Computed values

MgNiHg4 in Cmmm by DFT (r2SCAN) -> formation energy from the elements 0.04 eV atom⁻¹
cubic Fe7Pt24 in No. 221 by DFT (r2SCAN) -> formation energy from the elements -0.26 eV atom⁻¹
tetragonal Sr2Nb7O10 in No. 139 by DFT (r2SCAN) -> formation energy from the elements -2.55 eV atom⁻¹
tetragonal Li5CuS3 in No. 119 by hybrid DFT (HSE06) -> formation energy from the elements -1.27 eV atom⁻¹
Zr3Ti3W4Te3Se13S4 in P3 by DFT (r2SCAN) -> formation energy from the elements -1.09 eV atom⁻¹
rhombohedral Ga2OSe2 in No. 166 by rev-vdW-DF2 -> formation energy from the elements -0.91 eV atom⁻¹
orthorhombic Ba7NiBi2 in No. 36 by r²SCAN+rVV10 -> formation energy from the elements -0.54 eV atom⁻¹
orthorhombic PdPtHg2 in No. 63 by DFT (r2SCAN) -> formation energy from the elements -0.08 eV atom⁻¹